First-principles data

Formula	Space group	Theory	ε$_{∞}$ (IPA)	Variation of the optical absorption onset with polarisation [eV]	Theoretical maximum solar cell efficiency for a film 500 nm thick [%]	Absorption coefficient at 589 nm [per μm]
Cd2SnO4	Pbam	r2SCAN+rVV10 with independent particles and HSE06's gap	4.29	0.41	5.6	0.00